Simulation summary

wolframite NbInO4, strained +5.4% in shear between [001] and [010] by DFT-PBE -> strain-induced change in total energy 7.374 meV/atom, shear component of the stress tensor 3.455 GPa
AlPS4 [P-42c, tetragonal], under biaxial strain of +1% in the (001) plane by rev-vdW-DF2 -> strain-induced change in total energy 0.896 meV/atom, average in-plane stress (σ_xx + σ_yy)/2 (tensile > 0) 0.593 GPa
1T-SnSe2 [P-3m1], +2.4% biaxial strain in the (0001) plane, other dimensions held by PET-OMAD-S+D3(BJ) (machine-learned potential) -> strain-induced change in total energy 12.08 meV/atom, average in-plane stress (σ_xx + σ_yy)/2 (tensile > 0) 3.252 GPa
SnSSe, 2D sheet, under an in-plane biaxial strain of +1% by PET-OMat-S (machine-learned potential) -> strain-induced change in total energy 1.938 meV/atom, average in-plane stress (tensile positive) 0.734 N/m